Simulation summary

With DFT (r2SCAN), we obtain for F on O's site next to Na on Sn's site in alpha-SnO in P4/nmm (charge 0, atom: Na with 1 F at 2.22 Å and 3 O at 2.27 to 2.35 Å, part of the defect) a Na Bader charge q (ground state) of 0.87 e.
With DFT (r2SCAN), we obtain for vacancy-mediated migration of sodium in cubic trinickel silicide in Pm-3m (Ni-site substitutional–vacancy pair, vacancy also on the Ni site) a QTAIM (Bader) net atomic charge of Na at the saddle point of 0.73 e, a m_Na at the TS of 0 Bohr magnetons, a transition-state relaxation volume of 5.8 Å³, a d_min(Na-Ni) at the TS of 2.45 Å and a d_min(Na-Si) at the TS of 2.62 Å.